1. FeB-type hafnium monosilicide(210), terminated by Si over Hf: DFT-r2SCAN surface energy per unit area 1.58 J m-2
2. ReTe2 (P-1): r2SCAN+rVV10 exfoliation energy per unit area 20.7 meV Å⁻², layer exfoliation energy (ΔE_exf) 76 meV per atom, single-layer ionization energy (IE) 4.81 eV
3. 2H-tungsten diselenide, nearest-neighbor V_Se–Mo_W pair: DFT-r2SCAN association energy for (Mo_W–V_Se)⁰ from Mo_W⁰ + V_Se⁰ (isolated defects minus complex) -0.03 eV, association energy for (Mo_W–V_Se)⁻ from Mo_W⁰ + V_Se⁻ (isolated defects minus complex) 0.15 eV
4. tetragonal Y2IrIn8(113) (P4/mmm), terminated by 2 In over YIn: DFT-r2SCAN WF 4.13 eV
5. strontium fluorapatite (S-FAP), (10-10)-oriented surface, terminated by SrO2 over Sr2O, from the bulk band edges: DFT-r2SCAN IP 6.09 eV
6. tetragonal La3Ag(102) (P4/mmm), terminated by La over LaAg: DFT-r2SCAN surface energy per unit area 0.69 J m-2
7. LaCuZr2N4 (Cmcm), (130) surface, ending in half a plane of Cu over LaN, from the bulk band edges: DFT-HSE06 EA 2.78 eV
8. rhombohedral ordered Hf0.75Zr0.25S2 (R-3m), N_S, Wyckoff site 18h, x = 0.17, y = 0.83, z = 0.09, growth conditions giving the lowest defect formation energy: r2SCAN+rVV10 with HSE06 band edges formation energy E_f of the defect with charge +1 for a Fermi level at the top of the valence band 2.06 eV, formation energy E_f of the defect with charge 0 for a Fermi level at the top of the valence band 2.01 eV, formation energy E_f of the defect with charge -1 for a Fermi level at the top of the valence band 2.04 eV
9. BaB6 (Pm-3m), neutral B vacancy, B-rich: DFT-r2SCAN unrelaxed defect formation energy 5.58 eV, change in net magnetic moment 0.0 μB
10. rhombohedral antimony, Ca as a dilute alloying solute: r2SCAN+rVV10 (remark: it replaces Sb) solution energy relative to the elemental solute -1.16 eV, enthalpy of solution at saturation 1.03 eV, relaxation volume ΔV_rel -1.9 Å³ per solute atom
11. AgCd2AlO4 (I-42m), (001) surface, ending in half a plane of Cd over 2 O: DFT-r2SCAN surface energy per unit area 1.28 J m-2
12. CaGa2O4 (Pna21): DFT-r2SCAN E_above_hull 0.0 meV per atom, cohesion energy 5.19 eV per atom, ρ_calc 4.44 g/cm3
13. triclinic Ba3(VO)2(PO4)4 (P-1), N_O, Wyckoff 2i, at 0.05 0.48 0.13 in direct coordinates: r2SCAN with HSE06 band edges emission bandwidth at room temperature for hole capture by a center of charge -1 0.67 eV
14. orthorhombic Mg2ZnSeS2 (Cmc2_1), Li_Zn, at the defect's most favorable μ limit: r2SCAN with HSE06 band edges (remark: further charges may be stable) midgap formation energy 0.13 eV
15. monoclinic C12H6KN4O2S(001) (P2_1/m), terminated by H over H and C, from the bulk band edges: r2SCAN+rVV10 IP 3.88 eV
16. Rh2O3(II)-type iron(III) oxide(100), terminated by O over Fe, from the bulk band edges: DFT-HSE06 EA 3.68 eV [experiment: Fe2O3 (α, R-3c): electron affinity = 4.5 eV]
17. Nb2AlC MAX phase (P63/mmc), dilute Co solute: DFT-r2SCAN (remark: it replaces Al; with a chemical potential of -0.49 eV for the replaced atom) solution energy relative to the elemental solute 1.14 eV
18. rhombohedral NiCr3(SO4)6(10-11) (R3), terminated by O (out of SO) over O, S (out of SO) and O: DFT-r2SCAN WF 8.74 eV
19. tetragonal NdScSb(001) (I4/mmm), terminated by Nd over Sb: r2SCAN+rVV10 direction-averaged surface stress (tensile positive) 0.4 N/m
20. hexagonal Ca3AgAl3Ge2(10-10) (P-62m), terminated by Ca over Ge: DFT-r2SCAN surface energy per unit area 1.02 J m-2
21. tetragonal TiSn2O4 (P4_2/mbc), neutral V_Sn, under tin-rich conditions: DFT-r2SCAN unrelaxed defect formation energy 4.63 eV
22. Ca2Pd2Al (C2/c), (100) surface, ending in Ca over Pd: DFT-r2SCAN surface energy per unit area 0.96 J m-2
23. monoclinic Ca4Nb2O9 (P2_1/c), V_Nb, on the 4e position, fractional coordinates 0.33, 0.51, 0.16: DFT-HSE06 (3+/2+) charge transition level above the VBM 1.43 eV, (3+/2+) charge transition level below the CBM 3.52 eV, (−/3−) charge transition level above the VBM 2.03 eV, (−/3−) charge transition level below the CBM 2.92 eV, (3−/5−) charge transition level above the VBM 3.28 eV, (3−/5−) charge transition level below the CBM 1.67 eV
24. tetragonal AuSn4(001) (I4_1/a), terminated by 2 Sn over 2 Sn and, on the other side, terminated by Au over 2 Sn: DFT-r2SCAN average surface formation energy 0.32 J m-2, average isotropic surface stress (positive = tensile) 0.0 N/m